{"formula": "Ga₂AlNAs₂", "sg": "No. 156", "xc": "SevenNet-0 (machine-learned potential)", "volume per atom [Å³ per atom]": 19.6}
{"formula": "Pb₂CdS₃", "sg": "No. 139", "xc": "HSE06 hybrid DFT", "volume per atom [Å³ per atom]": 25.0}
{"formula": "Ta5Ag", "sg": "C2/m", "xc": "PET-OMAD-S (machine-learned potential)", "volume per atom [Å³ per atom]": 17.6}
{"formula": "La2Ir3RhGe4", "sg": "P-4m2", "case": "at 10 GPa", "xc": "r2SCAN meta-GGA", "volume per atom [Å³ per atom]": 17.7}